Computed values

| Crystal | Case | Theory | Remark | Result |
|---|---|---|---|---|
| a free-standing (101) film of 6 cation layers cut from tetragonal (P42/nmc) HfO2 | indexed on a 3.6 × 3.6 × 5.2 Å cell, with 2 H2O taken up on each face per 45 Å² cell | r²SCAN+rVV10 | not checked against measurements; sensitive to the arrangement of H | layer-averaged bond length for cation layer 1 (layer 1 at the face with the higher vacuum level) 2.114 Å; layer-averaged bond length for cation layer 2 (layer 1 at the face with the higher vacuum level) 2.119 Å; layer-averaged bond length for cation layer 3 (layer 1 at the face with the higher vacuum level) 2.133 Å; layer-averaged bond length for cation layer 4 (layer 1 at the face with the higher vacuum level) 2.137 Å; layer-averaged bond length for cation layer 5 (layer 1 at the face with the higher vacuum level) 2.121 Å; layer-averaged bond length for cation layer 6 (layer 1 at the face with the higher vacuum level) 2.114 Å |
| a free-standing (010) film of 6 cation layers cut from monoclinic (P21/c) ZrO2 | with 1 × (O replaced by 2 Cl) on each face per 27 Å² cell | r²SCAN+rVV10 | not checked against measurements | mean cation–anion bond length in cation layer 1 (numbered from the surface, average of the two faces) 2.211 Å; mean cation–anion bond length in cation layer 2 (numbered from the surface, average of the two faces) 2.141 Å; mean cation–anion bond length in cation layer 3 (numbered from the surface, average of the two faces) 2.142 Å |